Simulation summary

1. Al$_{5}$Ni$_{2}$Ru$_{3}$ (P2/m, #10): DFT-LDA (remark: doubtful: it includes the strain energy of another functional's geometry) formation energy -0.71 eV/atom
2. Sn4GeS5Se5 (Cm), sheet, 1 layer: r²SCAN+D3(BJ) formation energy -0.37 eV/atom
3. La4MgIn3 (R-3m): mBEEF (remark: doubtful: it includes the strain energy of another functional's geometry) formation energy -0.52 eV/atom
4. NiRh$_{5}$ (P4/mmm, #123): SevenNet-l3i5 (machine-learned potential) formation energy 0.02 eV/atom